Computed values

Calculations on Ar trapped at a vacancy of Ti in titanium disilicide (TiSi2) (Fddd, orthorhombic) (4 Ti and 10 Si neighbouring Ar, after migration of one Si from its own sublattice to that of Ti) with PBEsol on rescaled r2SCAN geometries (remark: not checked against measurements; the small cell strains the interstitial, raising its energy) yield a binding energy E_b between the vacancy and the Ar interstitial (zero-point vibrations omitted, positive if binding is favourable) of 3.34 eV and an E_b(Ar–vacancy) for interstitial Ar (positive = bound, incl. r²SCAN ZPE) of 3.34 eV.
With r2SCAN+rVV10 on rescaled r2SCAN geometries, we obtain for Ar trapped at a vacancy of Al in Ru2Al3 (I4/mmm) (the lowest of the inequivalent Al sites, Ar next to 5 Ru and 9 Al) (remark: not checked against measurements; the small cell strains the interstitial, raising its energy) a binding energy E_b between the vacancy and the Ar interstitial (zero-point vibrations omitted, positive if binding is favourable) of 5.54 eV and an E_b(Ar–vacancy) for interstitial Ar (positive = bound, incl. r²SCAN ZPE) of 5.56 eV.
Calculations on Ar trapped at a vacancy in Pd (Fm-3m) (Ar next to 12 Pd) with RPBE on rescaled r2SCAN geometries (remark: not checked against measurements; run without spin, though r2SCAN would give the crystal moments; the small cell strains the interstitial, raising its energy) yield a binding energy E_b between the vacancy and the Ar interstitial (zero-point vibrations omitted, positive if binding is favourable) of 4.45 eV and an E_b(Ar–vacancy) for interstitial Ar (positive = bound, incl. r²SCAN ZPE) of 4.45 eV.